Q: What does HSE06 give for Al2EuPt in Cmcm?
A: The magnetic moment is 1.80 Bohr magnetons per atom.

Q: What does OFR2 give for FePdS2 in P-6m2?
A: The magnetic moment is 0.30 Bohr magnetons per atom.

Task: estimate the HSE06 result for BaCdMnO4 in Fmm2.
Answer: magnetic moment 0.00 Bohr magnetons per atom

Task: estimate the WC result for Au4Mn in C2/m (remark: not the ground state).
Answer: magnetic moment 0.00 Bohr magnetons per atom
Experimentally, Au4Mn (Ni4Mo type, I4/m) has a saturation moment per atom of 0.83 μB (extrapolated to 0 K).

Q: What does r2SCAN+D3(BJ) give for Nb2Se8VW in Pmm2 (remark: doubtful)?
A: The magnetic moment is 0.20 Bohr magnetons per atom.

Task: estimate the r²SCAN result for Co2NiPt2 in Imm2 (-1.5% biaxial strain in the (001) plane).
Answer: magnetic moment 1.06 Bohr magnetons per atom

Q: What does PBEsol give for LuNi7O12 in Im-3?
A: The magnetic moment is 0.09 Bohr magnetons per atom.

Task: estimate the r²SCAN result for MnPdP in P-62m (spins 120° order).
Answer: magnetic moment 0.00 Bohr magnetons per atom

Task: estimate the PBEsol result for FeNi6W in P4/mmm (at 7.5 GPa).
Answer: magnetic moment 0.57 Bohr magnetons per atom

Task: estimate the r²SCAN result for Ni2O6ScTa in R3.
Answer: magnetic moment 0.00 Bohr magnetons per atom

Q: What does r2SCAN+SOC give for corundum-type vanadium trioxide?
A: The magnetic moment is 0.80 Bohr magnetons per atom.

Q: What does PBEsol+U give for a two-dimensional (2D) nanosheet of CrOCl (chromium(III) oxychloride) (+1% uniaxial strain in its plane, at right angles to a shortest lattice vector)?
A: The magnetic moment is 1.00 Bohr magnetons per atom.

Task: estimate the PBEsol result for Co6Cu2IrRu6 in Cm (+1.6% uniaxial strain along [001], other dimensions held) (remark: not the ground state; doubtful: two programs disagree under PBEsol).
Answer: magnetic moment 0.48 Bohr magnetons per atom

Q: What does PBEsol give for MnN (manganese mononitride) in I4/mmm?
A: The magnetic moment is 0.00 Bohr magnetons per atom.

Q: What does vdW-DF2 give for PtPd5Ni6 in Pmm2?
A: The magnetic moment is 0.48 Bohr magnetons per atom.

Q: What does r2SCAN+SOC give for TiTe3 (titanium tritelluride) in P4/mmm (on the lattice of SnTe3) (remark: doubtful)?
A: The magnetic moment is 0.46 Bohr magnetons per atom.

Task: estimate the PBEsol result for Co3Ni2Pt in P3m1.
Answer: magnetic moment 1.10 Bohr magnetons per atom

Q: What does r²SCAN give for Mn3ZnSeTe3 in P3m1?
A: The magnetic moment is 1.88 Bohr magnetons per atom.

Task: estimate the r²SCAN result for Ba6N6ORe2 in R-3 (+1.6% biaxial strain in the (0001) plane, other dimensions held).
Answer: magnetic moment 0.04 Bohr magnetons per atom

Task: estimate the PBEsol result for BFe2Ni in Pnma (+4.5% shear strain between [001] and [100]).
Answer: magnetic moment 0.96 Bohr magnetons per atom

Task: estimate the r²SCAN result for Fe3Ir3Pd in Cmcm (at 3 GPa).
Answer: magnetic moment 0.00 Bohr magnetons per atom

Task: estimate the PBEsol result for TiTaFeCo in F-43m (-3% biaxial strain in the (001) plane, other dimensions held).
Answer: magnetic moment 0.36 Bohr magnetons per atom

Task: estimate the LDA result for NpPd3 in P63/mmc.
Answer: magnetic moment 0.82 Bohr magnetons per atom

Task: estimate the r²SCAN result for AgCo2Ni5 in P2 (-0.75% biaxial strain in the (001) plane).
Answer: magnetic moment 0.88 Bohr magnetons per atom